| compound | symmetry | case | method | result |
|---|---|---|---|---|
| V3MoO6 | R3 | (0001) plane strained biaxially by +2.4% | DFT-r2SCAN | strain along the (0001) plane normal -2.957 % |
| Li2TaNbO6 | R3 | (0001) plane strained biaxially by +2.4% | AM05 | theoretical bandgap energy 3.3 eV |
| In3Ga3Al2As8 | P3m1 | +2.4% biaxial strain in the (0001) plane | DFT-PBE | strain along the (0001) plane normal -1.051 % |
| YInAlN3 | P3m1 | -2% biaxial strain in the (0001) plane | MACE-MPA-0 (machine-learned potential) | strain energy per atom 11.19 meV per atom; half-trace of the in-plane stress tensor (compression negative) -7.657 GPa |
| Rb4IrAuC4 | P-3m1 | - | optB88-vdW | heat of formation 0.1 eV/atom |
| fluorite-type Al2Cu | Fm-3m | - | DFT-PBEsol | electronic DOS in a window of about ±0.2 eV centered on the Fermi energy 0.281 states/eV per atom; mean Fermi velocity ⟨v_F⟩ 11.46 10⁵ m/s |
| MnFePt2 | I-4m2 | - | DFT-PBE | magnetization M 0.1 Bohr magnetons per atom |
| Co2NiSi6 | Cmmm | - | DFT-PBEsol | electronic DOS in a window of about ±0.4 eV centered on the Fermi energy 0.260 states/eV per atom; total energy with respect to the I4/mmm-ordered phase -3.165 meV per atom |